DFT results

rhombohedral Sb2Te3 (R-3m), sheet, 2 layers | r²SCAN+D3(BJ) | cleavage energy 0.33 J/m²
hexagonal TaNb₂N₃ (P6̄m2, hexagonal), Nb_Ta×, 24-atom cell, μi = μi(pure element) | PBEsol | formation energy -0.04 eV